PBEsol+DMFT run on tantalum vanadium silicide (TaVSi) in P6̄2m finished: largest lasting moment of a d shell in the paramagnet = 0.540 μB, largest instantaneous moment of a d shell = 1.912 μB
PBEsol+DMFT run on Hf2PtNiSi2 in R3m finished: largest lasting moment of a d shell in the paramagnet = 0.013 μB, largest instantaneous moment of a d shell = 1.020 μB
PBEsol+DMFT run on Cu2MnSiS4 in Pmn21 finished: largest lasting moment of a d shell in the paramagnet = 4.771 μB, largest instantaneous moment of a d shell = 4.796 μB
PBEsol+DMFT run on zirconium molybdenum silicide (Zr₂MoSi₆) in C222 finished: largest lasting moment of a d shell in the paramagnet = 0.000 μB, largest instantaneous moment of a d shell = 1.728 μB, mass enhancement of the quasiparticles = 1.028
PBEsol+DMFT run on La₂TiZnBi₂O₂ in P4̄m2 finished: largest lasting moment of a d shell in the paramagnet = 0.640 μB, largest instantaneous moment of a d shell = 1.795 μB, mass enhancement of the quasiparticles = 1.436
PBEsol+DMFT run on NaFeH3 in P63/mmc, (11-20) surface, 7.5 Å film finished: largest lasting moment of a d shell in the paramagnet = 1.413 μB, largest instantaneous moment of a d shell = 1.982 μB
PBEsol+DMFT run on Sc-Mn-Ni compound ScMnNi₄ in F4̄3m finished: largest lasting moment of a d shell in the paramagnet = 3.783 μB, largest instantaneous moment of a d shell = 3.889 μB
PBEsol+DMFT run on BaCoS₂O₈ in C2/m, neutral Va_O defect (site 3 of 3), simulation box of 36 atoms finished: largest lasting moment of a d shell in the paramagnet = 2.897 μB, largest instantaneous moment of a d shell = 2.918 μB
PBEsol+DMFT run on Hägg carbide (Fe₅C₂), (001)-oriented surface, slab thickness = 9.7 Å finished: largest lasting moment of a d shell in the paramagnet = 2.307 μB, largest instantaneous moment of a d shell = 2.638 μB
PBEsol+DMFT run on Ni2As in Fm-3m finished: largest lasting moment of a d shell in the paramagnet = 0.099 μB, largest instantaneous moment of a d shell = 1.003 μB
PBEsol+DMFT run on Ir-Rh-Co-Cu compound IrRhCoCu in P3m1, (112̄0)-oriented surface, slab thickness = 4.0 Å finished: largest lasting moment of a d shell in the paramagnet = 1.397 μB, largest instantaneous moment of a d shell = 1.835 μB, mass enhancement of the quasiparticles = 2.539
PBEsol+DMFT run on La6RhTe2 in P-62m, Br substituting for Te, 25% Br finished: largest lasting moment of a d shell in the paramagnet = 0.039 μB, largest instantaneous moment of a d shell = 1.220 μB
PBEsol+DMFT run on Ir-Pt-Ni compound Ir₂Pt₂Ni₃ in C2/m finished: largest lasting moment of a d shell in the paramagnet = 0.348 μB, largest instantaneous moment of a d shell = 1.067 μB, mass enhancement of the quasiparticles = 1.472
PBEsol+DMFT run on hafnium niobium aluminum carbide (Hf₄Nb₂Al₃C₃) in C2/c, In_Al defect (site 2 of 2), 1 of 6 replaced finished: largest lasting moment of a d shell in the paramagnet = 0.110 μB, largest instantaneous moment of a d shell = 1.693 μB
PBEsol+DMFT run on B3 BeSe, Fe_Be defect, 1 of 27 replaced finished: largest lasting moment of a d shell in the paramagnet = 3.808 μB, largest instantaneous moment of a d shell = 3.839 μB
PBEsol+DMFT run on Al₆C₃N₂ in R3̄m, Cr_Al defect (next to 3 C), 1 of 18 replaced finished: largest lasting moment of a d shell in the paramagnet = 1.935 μB, largest instantaneous moment of a d shell = 2.440 μB